DFT results

Formula, Case, Theory, Remark, Shortest S–host distance [Å], Coordination number of S
an extra S atom in amorphous TiSi, "mean over cells, at the most stable site", r²SCAN, "a most stable site has a host atom moved to another place, and a lower one may have been missed; a learned potential made the glass", 2.34, 6